DFT results

[r2SCAN meta-GGA] amorphous InGaZnO4, O atom (bonded to 1 In and 3 Zn; 2.88 Å from the defect) at an O vacancy holding one H (charge -1; as H on metal; the missing O was bonded to 1 Ga and 2 Zn; nearest metals Zn at 1.9 Å, Ga at 2.0 Å, Zn at 2.1 Å, Ga at 2.6 Å and Zn at 2.9 Å) (remark: such values missed their lab check; a learned potential made the glass; metals trap two of the electrons, and in HSE06 such forms are almost never as stable as charge +1; includes a lasting rearrangement of the glass): ¹⁷O quadrupole coupling constant (C_Q) = -2.15 MHz, EFG asymmetry parameter η = 0.87